Calculated properties

Task: estimate the r²SCAN result for Rh₂ScLuTe₂ (P4̄m2, tetragonal).
Answer: m_e* 0.10 m_0

Q: What does MS-PBEl give for BaPbCu2Se2F2 (P4mm)?
A: The photon energy at which the absorption coefficient reaches 10 μm⁻¹ is 1.662 eV, the 589 nm reflectivity is 25.55 %, the index of refraction at 589 nm is 2.880, the extinction coefficient at 589 nm is 0.648, the index of refraction at 193 nm is 2.161 and the extinction coefficient at 193 nm is 1.876.

Q: What does HSE12 give for Rh₇Ir (Fm3̄m, cubic)?
A: The volume per atom is 13.5 Å3/atom.

Task: estimate the PBEsol result for Mo₂W₃N₅ (Cm, monoclinic) ((001)-plane biaxial strain: +1%, cell clamped out of plane).
Answer: density of electronic states g(E) within roughly 0.2 eV on either side of the Fermi level 0.526 states/eV per atom, strain energy E_s 5.404 meV per atom and average in-plane stress (tensile positive) 8.800 GPa